BEEF-vdW gives the Cd_Pd defect (next to 7 Au, 3 Cu and 2 Pd) in Pd2Au2Cu [C2/m, No. 12] (12.5% Cd) (remark: doubtful: the average over energy may be far from the value at the Fermi level itself, and can even change the other way) a density of states N(E) averaged over approximately E_F ± 0.4 eV of 0.398 states/eV per atom.
HSE gives the (010) surface of Zr3Ru2Si4 [C2/m, No. 12] (8.0 Å film) a theoretical energy band gap of 0.00 eV.
r²SCAN predicts that Br substituting for S in HfZrCS [P63mc] (1 in 8) has a density of states N(E) averaged over approximately E_F ± 0.4 eV of 0.250 states/eV per atom.
HSE06+D3(BJ) gives NbMoS2Se2 [C2/m, No. 12] a theoretical energy band gap of 0.00 eV.
HSE gives a neutral Te interstitial in MgZn7Se2Te6 [P1] (32-atom cell, from the pure elements) a formation energy of 2.14 eV.
r2SCAN-L gives ordered Mg0.625Zn0.375O [P2/m, No. 10] a theoretical largest energy gap near the Fermi level of 3.316 eV and a theoretical highest occupied to lowest unoccupied eigenvalue gap of 3.316 eV.
HSE predicts that the (0001) surface of Sc4RhNi2 [R-3m, No. 166] (14.4 Å film) (remark: doubtful: it includes the strain energy of another functional's geometry) has a surface energy γ of 1.02 J m-2.
GGA-PBEsol predicts that the neutral V_In defect in ScZnIn2 [P4/mmm, No. 123] (32-atom cell, from the pure elements) (remark: doubtful) has a formation energy of 1.53 eV.
r²SCAN predicts that the (110) surface of Ba2SrZn [P4mm, No. 99] (8.5 Å film) has a density of states N(E) averaged over approximately E_F ± 0.2 eV of 1.255 states/eV per atom.
r2SCAN+rVV10 predicts that the Au_Pt defect (next to 4 Al, 4 Ni and 4 Pt) in Pt4Ni3Al2 [C2/m, No. 12] (1 in 16) has a density of states N(E) averaged over approximately E_F ± 0.4 eV of 0.930 states/eV per atom.
r2SCAN+D3(BJ) predicts that an atomically thin sheet of Hf4NbS10 [C2/m, No. 12] (1 layer) has a density of states N(E) averaged over approximately E_F ± 0.2 eV of 0.308 states/eV per atom.
PBEsol+DMFT gives Hf2CoNi6 [C2/m, No. 12] a largest lasting magnetic moment of any d shell in the paramagnetic regime of 0.377 μ_B, a largest equal-time local magnetic moment of any d shell of 1.463 μ_B and a m*/m_band of 1.498.
r²SCAN predicts that a neutral Y vacancy (next to 2 Se and 4 Si) in Y2SiSe [P4/mmm] (32-atom cell, from the pure elements) has a formation energy of 5.29 eV.
r²SCAN gives Pb substituting for Zr in Ruddlesden-Popper Ba2ZrO4 [I4/mmm] (1 in 5) a ΔE_sub of 8.12 eV.
r2SCAN-L gives the Se_Sb defect (site 1 of 3) in Ga7P2As2Sb3 [Cm, No. 8] (1 in 9) (remark: doubtful: it includes the strain energy of another functional's geometry) a ΔE_sub of -0.37 eV.
LDA predicts that the Al_Ga defect in Mo2Ga2C [P6_3/mmc, No. 194] (1 in 16) has a density of states N(E) averaged over approximately E_F ± 0.4 eV of 0.430 states/eV per atom.